{"formula": "beta-silicon nitride", "case": "Al-for-Si substitution next to a N monovacancy, charge +2, on the N site with 3 Si at 1.73 Å", "xc": "DFT (r2SCAN)", "net Bader charge of one nitrogen atom located 2.0 Å from the centre of the defect [e]": -2.32, "average Bader charge of 2 N atoms 2.1 Å from the defect center [e]": -2.33, "average Bader charge of 3 N atoms 3.0 Å from the defect center [e]": -2.30, "average Bader charge of 2 Si atoms 3.2 Å from the defect center [e]": 2.96, "average Bader charge of 2 N atoms 3.4 Å from the defect center [e]": -2.30, "average Bader charge of 2 Si atoms 3.5 Å from the defect center [e]": 3.09}